Computed values

MgNiO2 (space group R-3m)
functional: HSE
largest unsigned sphere-projected magnetic moment among nickel sites: 1.71 μ_B
largest unsigned sphere-projected magnetic moment among oxygen sites: 0.13 μ_B

YTi₂Ir₃ (space group P4/mmm, No. 123)
functional: r²SCAN
Ti–Ir nearest-neighbor distance: 2.59 Å
shortest Y–Y distance: 3.06 Å